Computed values

TcYbSi2O7 in C2 was studied in r2SCAN, where its mean electron effective mass equals 25.00 m_e. ordered Cd0.5Zn0.5O in Cm was studied in r2SCAN, where its mean electron effective mass equals 0.12 m_e. Within r2SCAN, indium vanadate (InVO4) in Pnc2 is found to have a mean electron effective mass of 3.00 m_e. Within r2SCAN, Ag2Sr2AsP in P-6m2 is found to have a mean electron effective mass of 0.06 m_e.